Computed values

r2SCAN+rVV10 gives cesium phosphide (Cs2P3) (space group Fmmm, #69) a ΔHf of -0.6 eV per atom. r2SCAN+rVV10 predicts that In2S3Si (space group P-1, #2) has a ΔHf of -0.6 eV per atom. PBEsol predicts that intermetallic MoRu3 (space group P6_3/mmc, #194) has a ΔHf of -0.1 eV per atom. r2SCAN+rVV10 predicts that GeIn2Se (space group I-42d, #122) has a ΔHf of -0.3 eV per atom. r2SCAN gives magnesium bismuth antimonide (Mg3BiSb) (space group P3m1, #156) a ΔHf of -0.4 eV per atom. r2SCAN gives Ba3Mg4Ag4 (space group Immm) a ΔHf of -0.2 eV per atom. HSEsol gives Mg7BeGa16Te16Se16 (space group C2) a ΔHf of -0.7 eV per atom. r2SCAN gives lead titanium oxide (Pb2Ti3O8) (space group C2/m, #12) a ΔHf of -2.7 eV per atom. HSE06+D3 predicts that GaHgSbTe (space group R3m, #160) has a ΔHf of -0.2 eV per atom. r2SCAN predicts that intermetallic Ra2Mg16In (space group R3m, #160) has a ΔHf of -0.1 eV per atom. r2SCAN predicts that intermetallic Sc3MgCd4 (space group Im-3m, #229) has a ΔHf of -0.3 eV per atom. r2SCAN+rVV10 predicts that half-Heusler GaLiSn has a ΔHf of -0.3 eV per atom. r2SCAN predicts that calcium nickel carbide (CaNiC) (space group P4_2/mmc, #131) has a ΔHf of 0.0 eV per atom. r2SCANh predicts that As32GeHg8Mg7Si16 (space group I-4, #82) has a ΔHf of -0.2 eV per atom. r2SCAN predicts that Ta4BeGe (space group P4/mcc) has a ΔHf of -0.3 eV per atom. r2SCAN gives Ca7CuNb8F48 (space group P-1) a ΔHf of -3.5 eV per atom. r2SCAN gives intermetallic Nb7Pt (space group R-3m, #166) a ΔHf of -0.2 eV per atom. r2SCAN predicts that CHf24O64Si7 (space group P-42m, #111) has a ΔHf of -3.5 eV per atom. HSEsol gives Br24Cl12Cs12Pb11Zn (space group C2/m, #12) (NSP calculation) a ΔHf of -1.5 eV per atom. r2SCAN gives intermetallic Nb3Mo3Al2 (space group R32, #155) a ΔHf of -0.3 eV per atom. r2SCAN predicts that CoBe (space group Pm-3m) has a ΔHf of -0.2 eV per atom. r2SCAN gives sodium bismuth oxide (NaBi5O8) (space group P-1, #2) a ΔHf of -1.3 eV per atom. Experimentally, Nd2S3 (Pnma) has a formation enthalpy of -1191 kJ/mol (orthorhombic, 298 K). r2SCAN predicts that Nd2S3 (space group Pnma) has a ΔHf of -2.4 eV per atom. r2SCAN gives NdCu2Ge2 (space group I4/mmm) a ΔHf of -0.6 eV per atom.